DFT results

fluorite UO2, neutral native oxygen interstitial, simulation box of 24 atoms by r²SCAN (remark: doubtful: the cell isn't fully relaxed) => D(E) averaged from about 0.4 eV below to about 0.4 eV above E_F 0.848 states/eV per atom, spin polarization around the Fermi energy 99.63 %, total spin magnetic moment of the cell 14 μB, largest local magnetic moment (spin contribution) 1.977 μB
BiRh4Mg5 (P4/mmm) by r²SCAN => D(E) averaged from about 0.4 eV below to about 0.4 eV above E_F 0.462 states/eV per atom
SnGe2 (Pmm2) by r2SCAN+SOC => D(E) averaged from about 0.4 eV below to about 0.4 eV above E_F 0.065 states/eV per atom
Co3NbTi2 (Imma) by GGA-PBEsol => D(E) averaged from about 0.4 eV below to about 0.4 eV above E_F 0.841 states/eV per atom